| compound | symmetry | system | method | remark | result |
|---|---|---|---|---|---|
| Sr2Fe4GeAs3 | Pmn21 | (010) facet | r²SCAN | - | surface energy per unit area 0.7 J m⁻² |
| ordered Hf2.5Zr0.5S4 | Pm | (101) facet | BEEF-vdW, on RPBE's structures | - | E_ads(H) from BEEF-vdW -1.25 eV |
| Ga28As6P21N | R3 | (3-2-12) facet | r²SCAN | - | surface energy per unit area 0.9 J m⁻² |
| MgNiIr | Imma | - | GGA-PBEsol | - | bulk elastic modulus 177 GPa |
| Pt6Cu2Be | P-31m | - | r²SCAN | - | ΔE_f -0.2 eV per atom |
| Zr15WN16 | P-3m1 | (10-10) surface | the study of adsorption in HSE06 (starting from r2SCAN's structures) | on one of two sides that nearly tie | adsorption energy E_ads of H at the HSE06 level -1.05 eV; ΔΔE_ads(H − N) from HSE06 hybrid DFT 0.36 eV |
| Ho14Si3As13 | P-3m1 | - | r²SCAN | - | shear modulus G 58 GPa; Young's modulus E 141 GPa |
| Cs3Ga13As10 | R-3 | - | r²SCAN | - | magnetic moment per atom 0.0 μ_B/atom |
| Al3BC3 | Imm2 | (010) facet | r²SCAN | perhaps lowered by a distortion | surface energy per unit area 1.4 J m⁻² |
| Th2Co3 | Cmce | - | r²SCAN | - | bulk elastic modulus 96 GPa |
| B4 MgS | - | - | r2SCAN+rVV10 | - | calculated E_gap 4.1 eV |
| NiGaGe | R-3m | - | r²SCAN | - | magnetic moment per atom 0.0 μ_B/atom |
| ZnBeTe2 | P-4m2 | - | DD-r2SCANH with spin-orbit coupling | - | calculated E_gap 2.5 eV |
| KSc8Co6Te2 | P4/mmm | - | r²SCAN | the magnetic order is undecided | max. atomic moment 1.32 μB; magnetization 0.06 T; magnitude of the spin polarisation of the Fermi-level density of states 35 %; E(lowest non-FM order) − E(FM) 4 meV per magnetic atom |
| Ti7C5As4 | R-3m | - | r²SCAN | - | bulk elastic modulus 181 GPa |
| ordered Ga0.5Al0.5P | P-4m2 | - | r²SCAN | - | magnetic moment per atom 0.0 μ_B/atom |
| Sr2CaSbBO3 | P63/m | - | r²SCAN | - | shear modulus G 36 GPa; Young's modulus E 89 GPa |
| ordered Mg0.25Cd0.75Te | I-42m | H_i defect | the study of a defect in DD-RSH-CAM (with r2SCAN+rVV10's lattice and size correction) | - | depth of the defect donor level below the conduction band edge (DD-RSH-CAM functional) 1.00 eV; DD-RSH-CAM acceptor transition level of the defect relative to the valence band maximum 1.48 eV; depth of the deepest CTL from the closest band edge (DD-RSH-CAM functional) 1.00 eV; DD-RSH-CAM defect formation energy of the +1 hydrogen interstitial at the valence band edge (relative to gaseous H2) 0.89 eV |
| Ba4Y2Au2ThO8 | C2/m | - | r²SCAN | - | mass density 7.13 g/cm³; E_coh per atom 6.01 eV per atom |
| Ba3PdGe2 | Cmcm | - | r²SCAN | - | magnetic moment per atom 0.0 μ_B/atom |
| tetragonal WSi2 | I4/mmm | - | r²SCAN | - | elongation of the Wulff polyhedron 1.15; flatness of the crystal's equilibrium form 1; surface area fraction of the dominant form on the equilibrium crystal shape 42 %; mean specific surface energy of the Wulff polyhedron 2.43 J m⁻²; formation energy of a 5-nanometer particle -0.056 eV per atom; equilibrium morphology sphericity 0.96 |
| Ni4Al3Si5 | R3m | - | OFR2 | - | V/N 13 A^3/atom |
| BaIr2In9 | P6/mmm | neutral V_In defect | r²SCAN | - | net moment change per monovacancy (ΔM_vac) 0.00 μB |
| TiNbMoN3 | R3c | H_i defect | r²SCAN | - | binding energy of a single interstitial H atom -1.59 eV; change in cell volume induced by one extra hydrogen atom 2.7 Å^3; M_tot(host cell + one H atom) − M_tot(host cell) 0.00 μB |